- SnGe2SiO8 in No. 44, external pressure of 12 GPa: DFT-PBEsol directionally averaged hole effective mass (harmonic mean) 1.245 mₑ
- Pb3GeSSe2Te, nanosheet, uniaxial ε = +0.75% along the shortest lattice translation: DFT-PBE directionally averaged hole effective mass (harmonic mean) 0.264 mₑ, total energy per atom referenced to zero strain 0.247 meV per atom, σ_2D (uniaxial, tensile positive) 0.238 N/m
- ZrSn3S4Se4 in No. 156, (0001) biaxial strain, ε_∥ = +2.4%, ε_⊥ = 0: optB86b-vdW directionally averaged hole effective mass (harmonic mean) 0.278 mₑ
- TiPBr in P3m1: DFT-PBE directionally averaged hole effective mass (harmonic mean) 1.214 mₑ
- Ga5AlN6 in No. 8: DFT-r2SCAN directionally averaged hole effective mass (harmonic mean) 0.477 mₑ
- alpha-cristobalite SiO2 in P43212, at 10 GPa: DFT-PBEsol (remark: doubtful) directionally averaged hole effective mass (harmonic mean) 1.609 mₑ
- HfSnO4 in No. 26: GLLB-SC (remark: doubtful) directionally averaged hole effective mass (harmonic mean) 1.888 mₑ
- In2AlP2As in No. 44: DFT-PBEsol directionally averaged hole effective mass (harmonic mean) 0.172 mₑ
- anatase-type tin dioxide in No. 141, under biaxial strain of -1.2% in the (001) plane: DFT-r2SCAN (remark: doubtful) directionally averaged hole effective mass (harmonic mean) 3.784 mₑ
- Ge2CO6 in C222: PBEsol+D3 (remark: doubtful) directionally averaged hole effective mass (harmonic mean) 3.056 mₑ
- yttrium niobate (YNbO4) in No. 115: vdW-DF directionally averaged hole effective mass (harmonic mean) 1.423 mₑ
- Mg3ZnO4 in No. 44, +2% [100] uniaxial strain: DFT-PBEsol directionally averaged hole effective mass (harmonic mean) 1.832 mₑ, total energy per atom referenced to zero strain 1.098 meV per atom, uniaxial tensile stress (negative in compression) 1.540 GPa
- In6Se5S, nanosheet: DFT-PBEsol (remark: doubtful) directionally averaged hole effective mass (harmonic mean) 4.017 mₑ
- Sr2HfZrO6 in No. 14, under biaxial strain of +0.8% in the (001) plane: DFT-r2SCAN (remark: doubtful) directionally averaged hole effective mass (harmonic mean) 7.095 mₑ
- cubic barium titanate, [001], [110] shear strain component = +1.5%: vdW-DF-cx (remark: doubtful) directionally averaged hole effective mass (harmonic mean) 1.115 mₑ
- CdPbSSe in No. 160: DFT (LDA) directionally averaged hole effective mass (harmonic mean) 0.503 mₑ
- SbTaCl8 in No. 3: DFT (LDA) directionally averaged hole effective mass (harmonic mean) 1.273 mₑ
- cubic perovskite CsCdF3 in Pm-3m, +2% biaxial strain in the (001) plane: DFT-r2SCAN (remark: doubtful) directionally averaged hole effective mass (harmonic mean) 1.003 mₑ
- rorisite (CaFCl): GLLB-SC (remark: doubtful) directionally averaged hole effective mass (harmonic mean) 1.957 mₑ
- InGaAl2O6 in No. 8, under biaxial strain of +0.5% in the (001) plane: DFT-PBE directionally averaged hole effective mass (harmonic mean) 5.098 mₑ, total energy per atom referenced to zero strain 0.313 meV per atom, average in-plane normal stress (+ tensile, − compressive) 1.170 GPa
- strontium magnesium niobate (Sr3MgNb2O9) in No. 164, uniaxial [11-20] strain of +1%, laterally clamped: RPBE directionally averaged hole effective mass (harmonic mean) 1.313 mₑ
- vacancy-ordered double perovskite rubidium hexachlorostannate, -1.5% [110] uniaxial strain: DFT-r2SCAN (remark: doubtful) directionally averaged hole effective mass (harmonic mean) 1.527 mₑ
- 6H-SiC in P63mc: DFT-PBE directionally averaged hole effective mass (harmonic mean) 0.625 mₑ [measured: hole mass = 1 m_e (6H, single overall value)]
- Hf3ZrO8 in No. 2: DFT-PBE (remark: doubtful) directionally averaged hole effective mass (harmonic mean) 1.278 mₑ